compound; symmetry; measured; functional; remark; result
film of Fm-3m NaCl(100) on Pnma GeSe(001), lattice match 3; -; -; r2SCAN+rVV10; -; "work of separation W_sep 0.135 J/m2; shortest interatomic distance across the interface 3.16 Å; interface dipole Δ -0.104 eV"
Al2Sc6N; Fm-3m; -; r2SCAN; -; computed band gap 0.00 eV
Fm-3m Na2Se(110) on Pnma SnSe(100), fit 2; -; -; r2SCAN+rVV10; -; "work of separation W_sep 0.483 J/m2; shortest interatomic distance across the interface 2.90 Å; interface dipole Δ -0.734 eV"
P6_3mc InN(10-10)/P6_3mc GaN(11-20) stack; -; "the interface of GaN with InN: conduction band offset 1.97 eV (in size, cleaved heterojunction); the interface of GaN with InN (wurtzite): valence band offset 1.04 eV (InN's edge is the higher, (0001) face, In/Ga-polar, includes polarization effects, photoelectron spectroscopy)"; r2SCAN+rVV10 with HSE06 band edges; -; "hole barrier from InN into GaN 0.653 eV; electron barrier from GaN into InN -1.86 eV"
YSc2B6; P6/mmm; -; r2SCAN; -; net magnetic moment μ 0.00 Bohr magnetons per atom
Cmcm CaTi2O4(010) contact on P6_3/mmc K3Sb(0001); -; -; r2SCAN+rVV10 with HSE06 band edges; this method failed a lab check: a barrier's change between two metals on one substrate; "electron Schottky barrier -0.403 eV; hole Schottky barrier 1.27 eV"
film of P6/mmm BaAg5(10-10) on P6_3mc AlN(10-10), lattice match 2; -; -; r2SCAN+rVV10; -; "shortest interatomic distance across the interface 2.53 Å; interface dipole Δ -1.20 eV"
Pnma NaMgF3(001) on Pnma CaTiO3(001), fit 2; -; -; r2SCAN+rVV10; -; "work of separation W_sep 2.02 J/m2; shortest interatomic distance across the interface 2.01 Å; interface dipole Δ -0.0730 eV"
film of Pbcn Mo2C(101) on P-3m1 La2O3(01-11); -; -; r2SCAN+rVV10; -; "shortest interatomic distance across the interface 2.10 Å; interface dipole Δ 2.12 eV"
film of P-3m1 MgBr2(0001) on R-3 NaBiO3(0001); -; -; r2SCAN+rVV10; -; "work of separation W_sep 0.218 J/m2; shortest interatomic distance across the interface 2.91 Å; interface dipole Δ 0.319 eV"
Ir(001) on HfO2(001) (baddeleyite structure); -; -; r2SCAN+rVV10; this method failed a lab check: a work of adhesion's change between two substrates; "work of separation W_sep 2.08 J/m2; W_adh (upper limit 2 × metal surface energy) 2.08 J/m2; contact angle θ 115 deg"
film of Fm-3m KF(100) on Pm-3m TlCl(100); -; -; r2SCAN+rVV10; -; "work of separation W_sep 0.202 J/m2; shortest interatomic distance across the interface 2.78 Å; interface dipole Δ -0.294 eV"
Er3Si5–InAs(001) interface; -; -; r2SCAN with HSE06 band edges; "this method failed a lab check: a barrier's change between two contacts on one III–V crystal; this method failed a lab check: a barrier's change between two nitrides or other such compounds on Si or Ge; 4f levels left out"; "electron Schottky barrier -0.532 eV; hole Schottky barrier 0.781 eV"
film of P6/mmm YCu5(0001) on F-43m AlSb(111)B, lattice match 2; -; -; r2SCAN+rVV10; -; "shortest interatomic distance across the interface 2.55 Å; interface dipole Δ -1.00 eV"
film of Fm-3m Co(110) on Pbam Pb3O4(100); -; -; r2SCAN+rVV10; this method failed a lab check: work of separation; work of separation W_sep 2.43 J/m2
film of I4/mcm Ta2B(001) on Pm-3m BaZrO3(100); -; -; r2SCAN+rVV10; -; "shortest interatomic distance across the interface 2.09 Å; interface dipole Δ 2.06 eV"